Calculated properties

| Compound | System | Functional | Remark | Result |
|---|---|---|---|---|
| gaseous SiCl2(OEt) | name: dichloro(ethoxo)silicon | G0W0@ωB97X-D3(BJ)//ωB97X-D3(BJ) | not checked against measurements | binding energy of the occupied level numbered 13 from the HOMO, degenerate sets counted once 15.4 eV; binding energy of the occupied level numbered 14 from the HOMO, degenerate sets counted once 15.9 eV; binding energy of the occupied level numbered 15 from the HOMO, degenerate sets counted once 16.2 eV; binding energy of the occupied level numbered 16 from the HOMO, degenerate sets counted once 16.8 eV; binding energy of the occupied level numbered 17 from the HOMO, degenerate sets counted once 17.9 eV; binding energy of the occupied level numbered 18 from the HOMO, degenerate sets counted once 21.4 eV |
| Ge | complex formed by a substitutional Al atom and interstitial F, most stable geometry for each charge state | r²SCAN | - | relaxation volume ΔV_rel of the -2 charge state, Fermi energy at the valence band edge 10.9 Å^3; defect relaxation volume in charge state -2 at E_F = E_CBM -4.0 Å^3; biaxial strain coefficient of the formation energy ((001) plane, tensile strain positive) in charge state -2, Fermi energy at the valence-band maximum -64 meV/%; lowest slope of formation energy vs. tensile strain among defect orientations, uniaxial stress along [110], charge -2, Fermi level at the valence band maximum -51 meV/%; formation energy change per unit tensile strain under [110] uniaxial stress, highest value over orientations, q = -2, E_F at the valence band maximum -11 meV/% |
| a shorted capacitor of wurtzite AlN (0001) between RhAl(110) electrodes | 8 cation planes thick, CsCl-type RhAl strained to fit the film, abrupt single-domain model, polarized from bottom to top, with one N moved from the film's outermost layer into the electrode at the top interface, one per 83 Å², neutral cell, planes counted from the interface that the polarization points away from | r2SCAN+rVV10 | not checked against measurements; the electrode is strained by up to 6.4% | local cation–anion polar displacement normal to the interface at cation plane 1 0.57 angstrom; local cation–anion polar displacement normal to the interface at cation plane 2 0.58 angstrom; local cation–anion polar displacement normal to the interface at cation plane 3 0.58 angstrom; local cation–anion polar displacement normal to the interface at cation plane 4 0.58 angstrom; local cation–anion polar displacement normal to the interface at cation plane 5 0.58 angstrom; local cation–anion polar displacement normal to the interface at cation plane 6 0.58 angstrom |
| cleavage of SiH2Cl2* into SiH2Cl* + Cl* on a δ-Ni2Si(100) slab (cell axes b < a < c) terminated by Ni and pre-covered by 13.4 Si per nm² | A = 1.05 nm² | optB88-vdW//rev-vdW-DF2 | the same calculation in rev-vdW-DF2 missed its lab check on clean surfaces' barriers; the surface itself rearranges | energy barrier for the surface reaction from the adsorbed initial state 0.44 eV; reverse E_a relative to isolated adsorbed products 1.71 eV; transition-state energy relative to the gas-phase reactant -0.07 eV |
| surface reaction SiH3CH3_ad → SiH2CH3_ad + H_ad on Si-terminated Mo3Si(110) in the presence of 17.0 coadsorbed O per nm² | A = 1.35 nm² | RPBE//rev-vdW-DF2 | the surface itself rearranges; the layer rearranges into a lower form than its reference; it may split as it lands; the layer has a lower arrangement that the search missed; counts from the reactant's rearranged layer; the top may be too high, as its layer is in a higher form than the reactant's; the search may have missed a lower arrangement of the layer; may include a further rebuilding of the surface | energy barrier for the surface reaction from the adsorbed initial state 1.55 eV |
| corundum (Al2O3) | interstitial Fe, charge +2, atom: O with 4 Al at 1.89 to 2.06 Å and 1 Fe at 1.95 Å, 2.0 Å from the defect | r²SCAN | the ground state's spin is unsure | ground-state q_Bader(O) -1.57 e; change in O Bader charge relative to the perfect crystal 0.10 e |
| HfO2:Er (Pca2₁, 6.25% cation-site substitution, 1.56% of O sites vacant for charge balance) | epitaxially strained to the (001) plane of the polar phase at 0% biaxial strain, in its own lowest-energy orientation, single Hf30Er2O63 SQS | HSE06 on r2SCAN+rVV10 geometries | not checked against measurements | total energy difference with respect to the Pca2_1 ferroelectric film 0.0 meV per formula unit |
| polar orthorhombic (Pca21) Hf0.5Zr0.5O2 with Y on 6.25% of the cation sites and Cl on 3.12% of the anion sites | stress-free, one quasi-random Hf15Zr15Y2O62Cl2 cell, single domain, axis 1 the long one and 3 along the polarization as counted from fluorite | LDA | not checked against measurements | second-order elastic constant C44 86 GPa; second-order elastic constant C55 93 GPa; second-order elastic constant C66 124 GPa |